Computed values

| Crystal | Case | Theory | Remark | Result |
|---|---|---|---|---|
| hydroxylated bixbyite In2O3(111), with 3.4 bridging OH per nm² | O atom (in C2H6InO; bonded to C and In; accepting an H bond from O) of the adsorbed product of the step O-InMe2* + H2O2 → O-InMe(OMe)* + H2O (earlier: InMe3 binds at O-H and loses Me as CH4), coverage 0.56 per nm² | r²SCAN ΔSCF on r²SCAN+rVV10 geometries | not checked against measurements; the product may have lower forms | O 1s binding energy shift relative to the O atom bonded to H and O in gas-phase H₂O₂ -5.53 eV; O 1s initial-state CLS relative to the O bonded to H and O in the free H₂O₂ molecule -2.79 eV; ΔEFS(O 1s) relative to O bonded to H and O in gas-phase H₂O₂ -2.74 eV |
| cubic yttrium(III) oxide | Si substitutional on Y next to a Ca substitutional on Y, charge 0, on the Y site with 6 O at 2.25 to 2.33 Å, atom: O with 1 Si at 1.67 Å, 2 Y at 2.53 to 2.55 Å and 1 Ca at 2.78 Å, 1.7 Å from the defect | r²SCAN ΔSCF | such values missed their lab check | O 1s binding energy shift with respect to the pristine bulk 0.76 eV; O 1s BE shift due to initial-state effects, relative to the perfect lattice 0.37 eV; final-state contribution to the O 1s core-level shift relative to the perfect crystal 0.39 eV |
| adsorbate-free Cu (111) facet | O atom (in H3OSi; bonded to H and Si) of reacted SiH3(OH) (split into H3OSi (on Cu) and H (on Cu)), surface concentration Γ = 1.14 nm⁻² | RPBE ΔSCF on r²SCAN+rVV10 geometries | not checked against measurements; other products may be lower | O 1s BE shift (adsorbate-free surface WF added, ref. O bound to H and Si in SiH₃(OH) gas) -2.91 eV |
| amorphous indium gallium zinc oxide with an atomic ratio of In:Ga:Zn = 1:3:2 | O atom (of a hydroxyl; neighbours Zn at 2.05 Å (which has 4 O), Zn at 2.15 Å (4 O), In at 2.30 Å (5 O); H at 0.970 Å; 0.97 Å from the defect) at interstitial H (charge -1; as a hydroxyl; nearest metals Zn at 2.6 Å, Zn at 2.7 Å, Ga at 2.7 Å, In at 2.8 Å and Ga at 2.9 Å) | HSE06 ΔSCF on r²SCAN geometries | a learned potential made the glass; metals trap two of the electrons, and in HSE06 such forms are almost never as stable as charge +1; without the cell's charged background, about 0.2 eV higher per unit of positive charge | ΔBE(O 1s) relative to the O mean in the defect-free film 0.41 eV |